{"compound": "Ni(iPr-amd)2 adsorbed on Ni/Si-terminated NiSi(111) precovered with 2.6 Si per nm²", "system": "1.54 nm² cell, iPr-amd: N,N'-diisopropylacetamidinate", "method": "rev-vdW-DF2", "remark": "the surface itself rearranges; the layer rearranges into a higher form than its reference, and a lower one may exist", "shortest Ni–Si bond length between adsorbate and surface [Å]": 2.31, "nearest-neighbour distance from adsorbate Ni to surface Ni [Å]": 2.59, "shortest N–Si bond length between adsorbate and surface [Å]": 1.82, "longest carbon-carbon bond length in the adsorbate [Å]": 1.53, "largest C-N bond length inside the adsorbate [Å]": 1.51, "largest Ni-N bond length inside the adsorbate [Å]": 2.17}
{"compound": "Ni(CH3CH(CH2)NCHCHNCH(CH3)CH3) adsorbed on Ni-terminated δ-Ni2Si(100) (axes b < a < c)", "method": "rev-vdW-DF2", "shortest Ni–Si bond length between adsorbate and surface [Å]": 2.19, "nearest-neighbour distance from adsorbate Ni to surface Ni [Å]": 2.48, "shortest C–Ni bond length between adsorbate and surface [Å]": 2.00, "shortest N–Si bond length between adsorbate and surface [Å]": 1.88, "shortest N–Ni bond length between adsorbate and surface [Å]": 1.94, "longest carbon-carbon bond length in the adsorbate [Å]": 1.53}